Calculated properties

Hf2ZrTiO8 [R3m], under an applied pressure of 2 GPa by r2SCAN meta-GGA => directionally averaged hole effective mass (harmonic mean) 0.745 m_e
cubic perovskite PbTiO3 by SCAN => directionally averaged hole effective mass (harmonic mean) 0.440 m_e
hexagonal La2O2S [P-3m1] by DFT (PBEsol) => directionally averaged hole effective mass (harmonic mean) 1.546 m_e
BaPdF4 [I4/mcm] by DFT (PBE) (remark: doubtful) => directionally averaged hole effective mass (harmonic mean) 5.233 m_e
MgGe2ZrO5 [P3m1], (0001) biaxial strain, ε = -0.75% by r2SCAN meta-GGA => directionally averaged hole effective mass (harmonic mean) 4.405 m_e
InGaAl2O6 [R3], (0001) biaxial strain, ε = -2.4% by DFT (PBE) (remark: doubtful) => directionally averaged hole effective mass (harmonic mean) 2.703 m_e
ZrSiO4 [I41/amd] by DFT (PBEsol) => directionally averaged hole effective mass (harmonic mean) 2.369 m_e
RbKAl2Cl8 [Cmmm] by DFT-LDA => directionally averaged hole effective mass (harmonic mean) 3.120 m_e
WMoO4 [P-6m2], -2% biaxial strain in the (0001) plane by MS2 => directionally averaged hole effective mass (harmonic mean) 0.545 m_e
cubic perovskite RbMgF3 [Pm-3m] by PBE+D3(BJ) (remark: doubtful) => directionally averaged hole effective mass (harmonic mean) 2.603 m_e
WMoS4 [R3m], under uniaxial strain of +3% in the [11-20] direction by PBE+D3(BJ) => directionally averaged hole effective mass (harmonic mean) 0.606 m_e, ΔE vs. the undeformed cell 9.821 meV/atom, σ_uniaxial (tensile > 0) 6.015 GPa
In3GaS6 [R3] by MS2 => directionally averaged hole effective mass (harmonic mean) 0.708 m_e
SnGeSi2O8 [Immm], under +3% shear between [001] and [100] by DFT (PBEsol) => directionally averaged hole effective mass (harmonic mean) 1.309 m_e, ΔE vs. the undeformed cell 2.764 meV/atom, stress in shear 3.161 GPa
Sc2InGa3N6 [Cm] by DFT (PBE) (remark: doubtful) => directionally averaged hole effective mass (harmonic mean) 0.683 m_e
ZrSi3O8 [P3], under an applied pressure of 1.5 GPa by WC (remark: doubtful) => directionally averaged hole effective mass (harmonic mean) 2.401 m_e
In2Ge2O7 [Fd-3m], (110) biaxial strain, ε = -0.5% by DFT (PBE) (remark: doubtful) => directionally averaged hole effective mass (harmonic mean) 1.860 m_e